Simulation summary

## AgPdF4 (space group I4/mcm)
r²SCAN results
imaginary dielectric function ε_2 (interband only) at 3 eV: 0.47
imaginary dielectric function ε_2 (interband only) at 5 eV: 1.8

## GaZnAg (space group C2/m)
r²SCAN results
real part of the relative permittivity at 633 nm: -19
absorptive part ε_2 of the complex permittivity for 633 nm light: 19